Calculated properties

Task: estimate the HSE06 result for Ta3ZrW2 in P4/mmm (+1% uniaxial strain along [001]).
Answer: volume 18.1 Å³/atom

Q: What does HSE06 give for HfNbCSn in No. 187?
A: The volume is 16.4 Å³/atom.

Q: What does HSE06 give for KAuSe2 in P4/mbm (-3% biaxial strain in the (100) plane)?
A: The lowest optical phonon at the zone centre (negative if imaginary) is 18.10 cm⁻¹.

Q: What does PBEsol give for CdIn$_{2}$SiO$_{6}$ in No. 146 (+0.75% biaxial strain in the (0001) plane)?
A: The energy relative to the unstrained cell is 1.523 meV/atom and the mean in-plane stress, positive in tension is 2.830 GPa.

Task: estimate the r2SCAN result for In$_{6}$Sb$_{3}$Te$_{2}$Se in No. 12.
Answer: mean distance from the In site to its 6 nearest neighbours 3.044 Å

Task: estimate the r²SCAN+rVV10 result for ScHfSn in No. 129.
Answer: energy of formation -0.59 eV/atom

Q: What does PBEsol give for LaAuZn2Si in Imm2?
A: The phonon-limited resistivity at 300 K is 19.6 μΩ cm.

Task: estimate the PBEsol result for Sc5Pd in C2/m.
Answer: energy of formation -0.27 eV/atom